DFT (r2SCAN) gives NiAs-type AlP in P63/mmc (remark: without LO-TO splitting) a highest optical phonon frequency at Γ of 458 cm^-1.

DFT (r2SCAN) predicts that BaAg2GeS4 in I-42m (remark: has imaginary modes) has a static k value of 10.6.